Simulation summary

[r²SCAN] Si3Ge in the P-4m2 structure with 6.25% substitution of Ge by Mn (7.5×10²⁰ cm⁻³), atomically ordered alloy, neutral dopants on a regular lattice, r2SCAN cell of the dopant-free crystal, SOC off (remark: not checked against measurements; the valence band edge is ill-defined): mean energy of the minority-spin Mn d level in the conduction band above the valence band edge = 1.41 eV, minority-spin Mn d resonant band minimum in the conduction band relative to the VBM = 0.61 eV, top of the minority-spin Mn d level in the conduction band above the valence band edge = 2.44 eV, minority-spin Mn d-level occupancy in the CB = 0.0 %, Mn projection of the minority-spin Mn d-like band in the CB = 47 %